Q: What does r2SCAN+D3(BJ) give for the neutral point defect Ta_i in TaZrS4 in P2/m (24-atom cell)?
A: The maximum host-atom displacement Δr_max is 0.132 angstrom.

Task: estimate the r2SCAN+rVV10 result for a neutral Fe vacancy in Fe3GaSn2 in P6/mmm (36-atom cell, from the pure elements) (remark: doubtful: it includes the strain energy of another functional's geometry).
Answer: E_form 1.32 eV

Q: What does PBEsol give for the point defect P_S (site 1 of 2) in Cd7S4Se3 in R3 (1 in 8) (remark: doubtful)?
A: The total magnetic moment per cell is 0.159 μ_B and the largest local spin magnetic moment μ_spin is 0.028 μ_B.

Q: What does HSE06 give for a (10-10)-oriented surface of VIrGa in P-62m (18.6 Å film) (remark: doubtful: it includes the strain energy of another functional's geometry)?
A: The surface energy is 2.65 J/m².

Task: estimate the r2SCAN result for Mg substituting for Ag in Ag2CdSiS2Se2 in C2 (1 in 8).
Answer: unit-cell edge length a 12.83 angstrom, length of lattice vector b 5.782 angstrom, unit-cell parameter c 5.782 angstrom, mean dopant-site bond length (CN = 4) 2.531 angstrom and relative change in volume per atom 0.981 %

Q: What does PBEsol+U give for the point defect As_Cu in delafossite LaCuO2 (1 in 8) (remark: doubtful: differences from other cells or methods may come from unequal k-meshes, smearings or other settings)?
A: The largest local spin magnetic moment μ_spin is 1.147 μ_B.

Task: estimate the PBEsol result for AgZn2AlSe4 in Fmm2.
Answer: electron band mass 0.10 m0

Task: estimate the LDA result for a (001)-oriented surface of ullmannite NiSbS (11.7 Å film).
Answer: electron work function 4.83 eV